First-principles data

La2MnSnO6 (space group C2/m), +1% uniaxial strain along [100] by GGA-PBEsol → maximum local spin moment 3.963 μB, strain-induced change in total energy 0.540 meV/atom, uniaxial stress σ (positive in tension) 1.358 GPa
strontium gallium arsenide (SrGa2As2) (space group P21/c), ε_biax = -2% in the (001) plane by GGA-PBEsol → a-axis lattice constant 7.097 Å, b-axis lattice constant 9.525 Å, unit-cell edge length c 7.544 Å, calculated density 5.432 g/cm3, avg. NN distance r_NN 2.605 Å, shortest Sr–neighbor distance in the first coordination shell 3.113 Å; vs experimental value: unstrained SrGa2As2 (monoclinic, P2/m): density = 5.175 g/cm³ (200 K, X-ray density)
zinc-blende cadmium telluride (space group F-43m) by GGA-PBE (remark: doubtful) → ε_∞ (isotropic average) 9.639, n_∞ (orientational average) 3.105; vs experimental value: electronic permittivity = 7.1 (zincblende, 300 K), refractive index = 2.6 (zincblende, infrared)
Ba-Sr-Au compound BaSrAu10 (space group P6/mmm) by GGA-PBEsol → calculated density 14.45 g/cm3